Q: What does PBE0 give for a hydrogen interstitial next to substitutional sulfur on the oxygen site in monoclinic hafnium(IV) oxide [P21/c] (remark: a level of S_O–H_i may be missing)?
A: The (+1/+3) transition level above the valence band is 2.21 eV and the (-1/+1) transition level above the valence band is 4.44 eV.